We ran r2SCAN with spin–orbit coupling on Ru2Ge3 (Pbcn) and found that its spin-orbit-induced spin splitting in the valence band is 0.00 meV, its spin-splitting parameter α of the valence band is 0.00 eV Å, its spin splitting of the conduction band is 0.00 meV and its linear spin-splitting coefficient of the conduction band is 0.00 eV Å.